DFT results

Task: estimate the r²SCAN result for Cd₂ZnSeTe₂ (#119).
Answer: hole mass (harmonic mean over directions) 0.223 m_e

Task: estimate the LDA result for KMg₂Cd₂Sb₃ (#166) (remark: doubtful: the gap is so narrow that the bands may be inverted).
Answer: hole mass (harmonic mean over directions) 0.071 m_e

Task: estimate the GGA-PBEsol result for Ag₂SnGeCl₆ (#146) (remark: doubtful: two programs disagree under PBEsol).
Answer: hole mass (harmonic mean over directions) 1.442 m_e

Task: estimate the GGA-PBEsol result for ScInO₃ (#62).
Answer: hole mass (harmonic mean over directions) 1.596 m_e, shear modulus (Hill average) 51.05 GPa, Young's modulus (Hill average) 138.2 GPa, highest zone-centre vibration of the computed cell 648.0 cm⁻¹, Poisson's ratio (Hill average) 0.354 and longitudinal speed of sound in a polycrystal 6.238 km/s